Simulation summary

compound & system & functional & remark & result \\
\hline
TiCl$_{4}$/anatase TiO$_{2}$(101) adsorption system with a bare substrate & 0.86 intact molecules per nm² & r2SCAN+rVV10 & not checked against measurements & adsorption energy, defined as E(adsorbate/surface) − E(surface) − E(free adsorbate) -1.78 eV \\
GaF$_{3}$/α-cristobalite SiO$_{2}$(101), single-silanol density 4.9 nm⁻² & 0.61 intact molecules per nm² & ωB97M-V//r2SCAN+rVV10 & the same calculation in r2SCAN+rVV10 missed its lab check & adsorption energy, defined as E(adsorbate/surface) − E(surface) − E(free adsorbate) -1.64 eV \\
adsorbed SiH$_{2}$I$_{2}$ on amorphous Al$_{2}$O$_{3}$ at an OH coverage of 7.2 groups per nm² & 0.90 intact molecules per nm² & r2SCAN+rVV10 & not checked against measurements; partly dissociated, with a bond stretched by over 18%; one small patch, and a learned potential made the glass; the surface is metastable, as it has a lower form; a bond of the surface opens & adsorption energy, defined as E(adsorbate/surface) − E(surface) − E(free adsorbate) -1.36 eV \\
TiBr$_{3}$ adsorbate on the Si termination of TiSi(210) (axis convention b < c < a) & - & r2SCAN+rVV10//rev-vdW-DF2 & the same calculation in rev-vdW-DF2 missed its lab check & energy of adsorption (negative = exothermic) -3.28 eV; formation energy relative to Ti(s), HBr(g) and H$_{2}$(g) -6.41 eV \\
ZnEt2 adsorbed on bare monoclinic HfO2(001) & 0.95 intact molecules per nm² & rev-vdW-DF2//r2SCAN+rVV10 & not checked against measurements; the surface is metastable, as it has a lower form & adsorption energy, defined as E(adsorbate/surface) − E(surface) − E(free adsorbate) -1.30 eV \\
benzene adsorbed on Ru(0001), with a full layer of H in fcc hollows & 0.99 intact molecules per nm² & r2SCAN+rVV10 & not checked against measurements & adsorption energy, defined as E(adsorbate/surface) − E(surface) − E(free adsorbate) -0.57 eV \\
O$_{2}$ on β-Si$_{3}$N$_{4}$(0001) with surface coverages of 6.0 NH$_{2}$/nm² and 6.0 NH/nm² & 0.67 intact molecules per nm² & RPBE-D3//r2SCAN+rVV10 & not checked against measurements & adsorption energy, defined as E(adsorbate/surface) − E(surface) − E(free adsorbate) -0.10 eV \\
Hf(OMe)4 adsorbed on Si(100)-(2×1), with one Cl on each dimer atom & 0.85 intact molecules per nm² & rev-vdW-DF2//r2SCAN+rVV10 & not checked against measurements; counts from the monomer, though the vapour can be largely dimers; at best metastable, as a reacted form is lower in r2SCAN+rVV10 & adsorption energy, defined as E(adsorbate/surface) − E(surface) − E(free adsorbate) -0.40 eV \\
AlH3(N(CH3)3) adsorbed on Mo(110) precovered with 10.7 F per nm² & 1.12 nm² cell & rev-vdW-DF2 & this method missed its lab check on clean surfaces; the layer rearranges into a higher form than its reference, and a lower one may exist; an adsorbed state may be short-lived; it may split as it lands; the layer has a lower arrangement that the search missed & energy of adsorption (negative = exothermic) -3.26 eV; ΔE$_{ads}$ relative to the clean surface (positive = weaker adsorption) 0.28 eV \\
I/MoSi$_{2}$(112) (adatom, Si-terminated tetragonal substrate, preadsorbed Si at 7.3 nm⁻²) & slab cell with a surface area of 1.24 nm² & optB88-vdW//rev-vdW-DF2 & the same calculation in rev-vdW-DF2 missed its lab check on clean surfaces; the surface itself rearranges; the layer rearranges into a lower form than its reference; the search may have missed a lower arrangement of the layer & energy of adsorption (negative = exothermic) -2.57 eV; ΔE$_{ads}$ relative to the clean surface (positive = weaker adsorption) 0.16 eV \\
MgCp2 adsorbed on Ge(100)-(2×1), with one Cl on each dimer atom & coverage 0.78 per nm², intact & HSE06-D3//r2SCAN+rVV10 & not checked against measurements; at best metastable, as a reacted form is lower in r2SCAN+rVV10 & adsorption energy, defined as E(adsorbate/surface) − E(surface) − E(free adsorbate) -0.52 eV \\
acetic acid adsorbed on amorphous Si2N2O with 1.7 NH2, 3.4 OH and 3.4 NH per nm² & 0.85 intact molecules per nm² & r2SCAN+rVV10 & not checked against measurements; one small patch, and a learned potential made the glass; the surface is metastable, as it has a lower form & adsorption energy, defined as E(adsorbate/surface) − E(surface) − E(free adsorbate) -1.05 eV \\
SiCl4 adsorbed on Ru/Si-terminated CsCl-type RuSi(110) & - & rev-vdW-DF2 & this method missed its lab check & energy of adsorption (negative = exothermic) -0.42 eV; formation energy (gas-phase references: HCl, SiH$_{4}$, H$_{2}$) -3.57 eV \\
ZnEt2 adsorbed on bare amorphous InGaZnO4 & 0.86 intact molecules per nm² & r2SCAN+rVV10 & not checked against measurements; one small patch, and a learned potential made the glass; at best metastable, as a reacted form is lower in r2SCAN+rVV10 & adsorption energy, defined as E(adsorbate/surface) − E(surface) − E(free adsorbate) -1.75 eV \\
Al(CH$_{3}$)$_{2}$Br adsorbed on Al-terminated γ-TiAl(110) & - & rev-vdW-DF2 & this method missed its lab check & energy of adsorption (negative = exothermic) -1.34 eV; formation energy referenced to solid Al and gas-phase HBr, CH$_{4}$ and H$_{2}$ -1.19 eV \\
N$_{2}$H$_{4}$ on bare, buckled-dimer Si$_{0.5}$Ge$_{0.5}$(100) with p(2×2) periodicity & 0.82 intact molecules per nm² & RPBE-D3//r2SCAN+rVV10 & the same calculation in r2SCAN+rVV10 missed its lab check; one random arrangement of the alloy & adsorption energy, defined as E(adsorbate/surface) − E(surface) − E(free adsorbate) -1.44 eV \\